Computed values

* Ti2Ta3 [C2/m]: DFT (PBEsol) lowest optical phonon at the zone centre (negative if imaginary) 58.62 cm⁻¹
* L12-ordered Fe3Pt: HSEsol lowest optical phonon at the zone centre (negative if imaginary) 123.3 cm⁻¹
* Sr2CuCoSi2 [P-4m2]: DFT (PBEsol) lowest optical phonon at the zone centre (negative if imaginary) 88.41 cm⁻¹
* Si3GeSn2 [P3m1, trigonal]: hybrid DFT (HSE06) lowest optical phonon at the zone centre (negative if imaginary) 55.17 cm⁻¹
* MgCu2Ga [P4/mmm, tetragonal]: AM05 lowest optical phonon at the zone centre (negative if imaginary) 90.43 cm⁻¹
* Sc2TeSe [R-3m, rhombohedral]: DFT (PBEsol) lowest optical phonon at the zone centre (negative if imaginary) 122.8 cm⁻¹, resistivity from phonons at 300 K (in the basal plane) 42.39 μΩ cm, resistivity from phonons at 300 K (along c) 137.4 μΩ cm, electron-phonon coupling constant λ 0.412, electrons' mean free path at 300 K 4.268 nm
* FrLiHgS2 [I-4m2, tetragonal]: DFT (r2SCAN) lowest optical phonon at the zone centre (negative if imaginary) 39.11 cm⁻¹, mean electronic relative permittivity 5.160, long-wavelength refractive index (mean over directions) 2.272
* MgIr2Sn2 [P-3m1], +1.5% biaxial strain in the (11-20) plane, other dimensions held: DFT (r2SCAN) lowest optical phonon at the zone centre (negative if imaginary) 70.19 cm⁻¹
* Ca2SrTi2O7 [I4/mmm, tetragonal], lattice parameters set to Ca2SrHf2O7 values: r2SCAN+D3(BJ) lowest optical phonon at the zone centre (negative if imaginary) -231.8 cm⁻¹, mean electronic relative permittivity 4.932, long-wavelength refractive index (mean over directions) 2.221, birefringence (extraordinary less ordinary index) -0.018
* TaS2 (tantalum disulphide) [R-3m, rhombohedral], -1.6% equibiaxial strain in (0001): r2SCAN+D3(BJ) lowest optical phonon at the zone centre (negative if imaginary) 232.0 cm⁻¹
* ScRhCu2 [P4/mmm, tetragonal]: DFT (LDA) lowest optical phonon at the zone centre (negative if imaginary) 165.1 cm⁻¹
* CdLa3O [Pm-3m, cubic], uniaxial strain ε = +1% along [110]: DFT (r2SCAN) lowest optical phonon at the zone centre (negative if imaginary) 63.27 cm⁻¹
* L21 TaCo2Ga: hybrid DFT (HSE06) lowest optical phonon at the zone centre (negative if imaginary) 178.5 cm⁻¹
* Tl3VSe4 [I-43m, cubic]: DFT (r2SCAN) lowest optical phonon at the zone centre (negative if imaginary) 31.16 cm⁻¹, mean electronic relative permittivity 8.125, long-wavelength refractive index (mean over directions) 2.850, birefringence (extraordinary less ordinary index) 0.000
* TiAu5 [Cmmm, orthorhombic]: hybrid DFT (HSE06) lowest optical phonon at the zone centre (negative if imaginary) 53.85 cm⁻¹
* Na2MoOBr5 [I4mm]: MACE-MPA-0 (machine-learned potential) (remark: not the ground state) lowest optical phonon at the zone centre (negative if imaginary) -70.16 cm⁻¹
* In3Ga3Sb2P4 [Cm, monoclinic], -1.6% equibiaxial strain in (001): DFT (r2SCAN) lowest optical phonon at the zone centre (negative if imaginary) 31.64 cm⁻¹
* La3As2Sb [P-3m1, trigonal]: DFT (PBEsol) lowest optical phonon at the zone centre (negative if imaginary) 78.96 cm⁻¹
* InAlSe3 [C2/m], at 3 GPa: SevenNet-l3i5+D3(BJ) (machine-learned potential) lowest optical phonon at the zone centre (negative if imaginary) 32.21 cm⁻¹
* Hg4Se3Te [Cm, monoclinic]: Stillinger-Weber (force field) lowest optical phonon at the zone centre (negative if imaginary) 42.37 cm⁻¹
* WZrS2Se2 [P3m1, trigonal]: GFN1-xTB (tight binding) (remark: doubtful: it relaxed to a cell whose proportions differ from the given one's by over 8%) lowest optical phonon at the zone centre (negative if imaginary) 21.15 cm⁻¹
* Cr2Mn [Cmcm], +1.6% biaxial strain in the (010) plane: DFT (r2SCAN) lowest optical phonon at the zone centre (negative if imaginary) 125.2 cm⁻¹
* Rb2Pd3Se4 [Fmmm, orthorhombic]: r2SCAN+D3(BJ) lowest optical phonon at the zone centre (negative if imaginary) 60.89 cm⁻¹
* 4H-metallic silver, uniaxial strain ε = +2.4% along [11-20]: DFT (LDA) lowest optical phonon at the zone centre (negative if imaginary) 52.08 cm⁻¹
* C5N4 [R3c, rhombohedral], under 1 GPa: r2SCAN+D3(BJ) lowest optical phonon at the zone centre (negative if imaginary) 66.19 cm⁻¹
* WCo [Pmma, orthorhombic], (001) in-plane biaxial strain of +1.5%, no out-of-plane cell relaxation: PET-MAD-S 1.6 (machine-learned potential) lowest optical phonon at the zone centre (negative if imaginary) 42.16 cm⁻¹
* Hg2Zn4S3Se3 [P3m1, trigonal]: hybrid DFT (HSE06) lowest optical phonon at the zone centre (negative if imaginary) 23.39 cm⁻¹
* InGa3AlN5 [R3m], +0.8% biaxial strain in the (0001) plane: DFT (r2SCAN) lowest optical phonon at the zone centre (negative if imaginary) 69.68 cm⁻¹
* SrSiF6 (strontium silicofluoride) [Fm-3m, cubic]: DFT (PBEsol) lowest optical phonon at the zone centre (negative if imaginary) -27.70 cm⁻¹, mean electronic relative permittivity 1.805, long-wavelength refractive index (mean over directions) 1.343, birefringence (extraordinary less ordinary index) 0.000
* SrN6 [Fddd, orthorhombic], under 7.5 GPa: PET-MAD-S 1.6 (machine-learned potential) lowest optical phonon at the zone centre (negative if imaginary) -46.40 cm⁻¹
* N2S3O [Cc], at 4 GPa: HSE06+D3(BJ) lowest optical phonon at the zone centre (negative if imaginary) 84.63 cm⁻¹
* Zr2Fe2Al [Immm, orthorhombic], uniaxial strain ε = +1.5% along [100]: HSE12 lowest optical phonon at the zone centre (negative if imaginary) 149.3 cm⁻¹